Q: What does r2SCAN+rVV10 give for Y2AgTe in Cmcm, orthorhombic?
A: The ε_2^inter(0.5 eV) is 58, the ε_2^inter(0.75 eV) is 33, the ε_2^inter(1 eV) is 22, the ε_2^inter(1.25 eV) is 19, the ε_2^inter(1.5 eV) is 13 and the ε_2^inter(2 eV) is 6.8.